DFT results

1. calcium manganese oxide Ca$_{3}$MnO$_{4}$ (C2/m, no. 12): HSE06 hybrid DFT HSE06 birefringence at 193 nm 0.049, real part of the complex refractive index at 193 nm from HSE06 bands 2.42